DFT results

metathesis reaction InCl3 + SiH2I2 → InCl2I + SiH2ClI in the gas phase by ωB97X-D3(BJ) => newly formed In–I bond distance in product 1 2.58 Å, In-I Mayer BO (bond formed, product 1) 1.14, Hirshfeld stockholder charge on the first product's indium atom 0.58 e, distance between the newly bonded Si and Cl atoms in the second product 2.04 Å, Mayer bond order of the second product's new silicon–chlorine bond 1.18, partial atomic charge of silicon in the second product (Hirshfeld method) 0.30 e